{"compound": "bare Mo(110) surface", "system": "surface Mo atom (bonded to 10 Mo, and to N of the adsorbate; 0.1 Å above the adsorbate-free surface's top heavy atom; one of 5 alike) beside reacted W(NtBu)2(NMe2)2 (split into C10H24N3W (on Mo) and C2H6N (on Mo)), coverage 0.65 per nm²", "method": "RPBE ΔSCF on r²SCAN+rVV10 geometries", "remark": "its lab check passed, but had no case like this; other products may be lower", "Mo 3d5/2 core-level binding energy relative to EF (calibrated against one experimental peak) [eV]": 227.83, "Mo 3d5/2 chemical shift referenced to the substrate's own Mo 3d5/2 line [eV]": -0.06}